Computed values

## Cu₂NiAl (F-43m), keeping the Cu₂NiSn lattice
r²SCAN results
net magnetization: 0.00 μ_B/atom

## Li₃PS₄ (I-42m)
GGA-PBEsol results
average volume per atom: 19.1 Å³/atom

## Mo₃Ni (Pm-3m)
GGA-PBEsol results
N(E) within ~0.2 eV of E_F: 0.812 states/eV per atom
mean Fermi velocity ⟨v_F⟩: 5.217 10⁵ m/s
ħω_p (directional average): 7.654 eV
orientation-averaged ρλ product: 5.886 10⁻¹⁶ Ω m²
arithmetic mean of the Voigt and Reuss shear moduli: 89.15 GPa
E_VRH: 240.3 GPa

## SnGeO₄ (Cmmm), [100]–[001] shear strain: +0.75%
GGA-PBEsol results
mean distance to the closest neighbouring atom: 1.928 Å
minimum first-shell coordination distance d_min of O: 1.884 Å
first-shell O bond distance (max.): 2.079 Å

## LiPdIn₂ (Fm-3m)
GGA-PBEsol results
enthalpy of formation: -0.49 eV atom⁻¹

## InGa3Se4 (P3m1)
LDA results
lowest ω_opt(Γ) (< 0 if imaginary): 23.87 1/cm

## HfNiGe (F-43m)
GGA-PBE results
enthalpy of formation: -0.74 eV atom⁻¹

## Al₄PAs₃ (Pmm2), (001)-plane biaxial strain: +3%, cell clamped out of plane
r2SCAN+D3(BJ) results
calculated direct band gap: 1.706 eV

## TiSiO₄ (Cmmm), +1.6% isotropic strain within the (010) plane
GGA-PBE results
remark: doubtful
lowest ω_opt(Γ) (< 0 if imaginary): -137.6 1/cm

## MnCrTi₂ (Fm-3m)
LDA results
lowest ω_opt(Γ) (< 0 if imaginary): 192.2 1/cm

## NaBiZr₂O₆ (R3)
GGA-PBEsol results
average volume per atom: 13.5 Å³/atom

## ScNbO4 (P-4m2)
MACE-MPA-0+D3(BJ) (machine-learned potential) results
average volume per atom: 10.6 Å³/atom